First-principles data

Calculations on MgZnSn [P6_3mc] with DFT (r2SCAN) yield a ΔEf of -0.1 eV/atom. With DFT (r2SCAN), we obtain for TiNb12Sn3 [Pmmm] a bulk modulus K of 169 GPa.